Q: What does PET-OMAD-S (machine-learned potential) give for PbSn4Se5 in I4/m, #87 (remark: without LO-TO splitting)?
A: The highest Γ-point phonon frequency is 129 cm^-1.

Q: What does PET-OMat-S (machine-learned potential) give for Pb2MgSe3 in P-3m1, #164 (biaxially strained by -1.2% in the (0001) plane)?
A: The average volume per atom is 26.5 Å³ per atom.

Task: estimate the r2SCAN result for Cd2Mg5S7 in R3m.
Answer: formation enthalpy -1.42 eV atom⁻¹

Q: What does HSE06 give for SnRaNa2Se4 in I-42m, #121?
A: The calculated band gap Eg is 2.76 eV.

Q: What does LDA+U give for Rh6Sm2BC in Fm-3m, #225?
A: The average volume per atom is 14.3 Å³ per atom.

Q: What does r2SCAN give for AlIn2N3 in P-3m1, #164 (biaxially strained by +0.8% in the (0001) plane)?
A: The unit cell dimension a is 3.176 Å, the lattice parameter c is 7.781 Å, the calculated density is 7.298 g cm⁻³, the nearest-neighbor distance averaged over all atoms is 2.214 Å, the smallest first-neighbour distance of nitrogen is 2.136 Å and the largest N–ligand distance in the first coordination shell is 2.319 Å.

Task: estimate the HSE06 result for Zn5S4Te in R3m (at 3 GPa).
Answer: average volume per atom 20.8 Å³ per atom

Task: estimate the HSE06 result for PbPd2Mn in Fm-3m, #225.
Answer: net magnetization 1.17 μB per atom

Task: estimate the r2SCAN result for hafnium titanate in I41md, #109.
Answer: average volume per atom 11.5 Å³ per atom

Q: What does PBEsol give for Al2La4O in I4/mmm, #139?
A: The bulk modulus B0 is 56 GPa.

Q: What does LDA+U give for ZnMgCa4P2As2 in Cm, #8?
A: The calculated band gap Eg is 0.99 eV.

Task: estimate the SCAN+rVV10 result for TaRhNi4 in F-43m (+0.75% biaxial strain in the (001) plane).
Answer: average DOS within approximately ±0.2 eV of the Fermi level 1.032 states/eV per atom